First-principles data

We ran r²SCAN on a (11-20)-oriented surface of rhombohedral CsTiTe2 [R-3m] and found that its surface energy is 0.20 J/m2. We ran r²SCAN on orthorhombic W2NiC2 [Fmm2] and found that its ρ_calc is 14.26 g/cm3, its ΔE vs. competing phases is 78 meV atom⁻¹, its cohesive energy is 7.23 eV atom⁻¹ and its density of states at the Fermi energy is 0.34 per eV per atom.